Calculations on NbPd3Te3 (space group P63/mcm) with r2SCAN+rVV10 yield a formation energy from the elements of -0.30 eV/atom.
With r2SCANh, we obtain for NaCd2AuS4 (space group Cmmm) a formation energy from the elements of -0.60 eV/atom.
With r2SCAN+rVV10, we obtain for NbWS5 (space group P-1) a formation energy from the elements of -0.91 eV/atom.
Calculations on HgCd2BeTe4 (space group I-42m) with r2SCAN+rVV10 yield a formation energy from the elements of -0.40 eV/atom.
With r²SCAN, we obtain for TmSc3O6 (space group C2) a formation energy from the elements of -3.88 eV/atom.
With r²SCAN, we obtain for Cr3Fe3BP2 (space group P-62m) a formation energy from the elements of -0.35 eV/atom.
Calculations on ZrB3 (space group R-3m) with r²SCAN yield a formation energy from the elements of -0.45 eV/atom.
With r2SCAN+U, we obtain for YFeSc2O6 (space group P2_1) a formation energy from the elements of -3.33 eV/atom.
With r²SCAN, we obtain for Th3SiPON (space group R3m) a formation energy from the elements of -1.97 eV/atom.
With r²SCAN, we obtain for AuGaZrO4 (space group P2/c) a formation energy from the elements of -2.28 eV/atom.
Calculations on MnCo2Ir (space group P4/nmm) with r²SCAN yield a formation energy from the elements of -0.12 eV/atom.
Calculations on CoPd2O2 (space group P-3m1) with r²SCAN yield a formation energy from the elements of -0.72 eV/atom.
Calculations on Cr5C2Se (space group Cmmm) with r²SCAN yield a formation energy from the elements of -0.06 eV/atom.
Calculations on KLaSi (space group P2_1/m) with r²SCAN yield a formation energy from the elements of -0.46 eV/atom.
With r²SCAN, we obtain for barium monoferrite (space group I4_1/a) a formation energy from the elements of -1.97 eV/atom.
Calculations on InVMo2Se6 (space group P3m1) with r²SCAN yield a formation energy from the elements of -0.70 eV/atom.